Calculations on a surface Zn atom (bonded to 2 O and 2 F, and to Cl of the adsorbate; 2.6 Å below the adsorbate-free surface's top heavy atom) beside intact adsorbed MoO2Cl2 on fluorinated hexagonal (wurtzite) ZnO(10-10) with a surface F density of 11.9 nm⁻² (coverage 0.75 × 10¹⁴ cm⁻²) with r2SCAN ΔSCF on r2SCAN+rVV10 geometries (remark: its lab check passed, but had no case like this; the surface is metastable, as it has a lower form; partly dissociated, with a bond stretched by over 18%; at best metastable, as a reacted form is lower; a bond of the surface opens) yield a core-level Zn 2p3/2 binding-energy shift (relative to the substrate's own line) of 0.59 eV, an initial-state part of the Zn 2p3/2 shift (relative to the substrate's own line) of 0.19 eV and a final-state (screening) part of the Zn 2p3/2 shift (relative to the substrate's own line) of 0.40 eV.